Computed values

AsCuIn2S2 (space group I-4m2, tetragonal) | DFT (r2SCAN) | mean atoms-in-molecules (AIM) charge on Cu: 0.52 e | mean atoms-in-molecules (AIM) charge on In: 1.08 e | mean atoms-in-molecules (AIM) charge on As: -0.85 e | mean atoms-in-molecules (AIM) charge on S: -0.92 e
Ca3MnN8Ta3 (space group R-3m, rhombohedral) | DFT (r2SCAN) | largest magnetic moment from the spin density integrated over an atomic sphere: 2.70 Bohr magnetons